DFT-r2SCAN predicts that monoclinic MgHf5N5 (space group C2/m, #12) has a net magnetization of 0.00 μB/atom.

DFT-r2SCAN gives Hg3ZnSe4 (space group I-42m) a density of 7.39 g/cc, an E_hull (compound itself excluded from the hull) of 12 meV atom⁻¹, a cohesive energy of the solid of 2.01 eV atom⁻¹ and an electronic density of states at the Fermi level N(E_F) of 0.00 per eV per atom.

DFT-r2SCAN gives cubic Fe7Rh (space group Im-3m, #229) an average volume per atom of 12.2 Å^3/atom.

DFT-HSE06 gives monoclinic LiAg3Ir4(SO4)8 (space group C2/m, #12) a theoretical bandgap of 3.60 eV.

DFT-HSE06 gives TlIn5Se7 (space group P21/m) a theoretical bandgap of 0.77 eV.

DFT-r2SCAN gives tetragonal Ta3In (space group P4/mmm, #123) an average volume per atom of 18.7 Å^3/atom.

r2SCANh gives Ag23Au(PO4)8 (space group I-4) a theoretical band gap in the presence of spin-orbit coupling of 1.12 eV, a density of 6.55 g/cc and an E_hull (compound itself excluded from the hull) of 21 meV atom⁻¹.

GW (G0W0 from r2SCAN) predicts that KBiO2 (space group C2/c) (start: r²SCAN) has a theoretical bandgap of 3.64 eV.